DFT results

compound, symmetry, system, functional, surface formation energy [J/m²]
AlRe3Ta7Ti4W, Fm-3m, (110) facet, PBEsol, 2.57
AlGeMg, Pnma, (112) facet, r²SCAN, 0.60
copper germanium sulphide, Imm2, (011) facet, r²SCAN, 0.47
ZnIn11N12, P31m, (11-21) surface, r²SCAN, 1.66
HfO3Tl2, P2_1, (101) facet, r²SCAN+rVV10, 0.43
BaSSeSn, P2_1/c, (100) facet, r²SCAN+rVV10, 0.43
Ni2SnZr, Fm-3m, "(331) facet, nonmagnetic calculation", r²SCAN, 1.68
Al5GeP4, I-4, (211) facet, PBEsol, 0.86
Ba2La(CO3)3F, P21/m, (013) surface, r²SCAN, 0.44
RhSn4Y5, Cmcm, (115) facet, r²SCAN, 0.89
AsLa3Se3, R3c, (41-50) facet, r²SCAN, 0.77
S28Ti9, P321, (10-10) facet, r²SCAN+rVV10, 0.23
O2Zr3, R-3c, (10-11) facet, r²SCAN, 1.77
Cs2S9Sc6, P-31m, (0001) facet, r²SCAN+rVV10, 0.34
ordered Hf0.5Ti0.5N, P6_3/mmc, (20-21) facet, r²SCAN, 2.19
BBe2FO3, R-3c, (0001) facet, r²SCAN, 0.70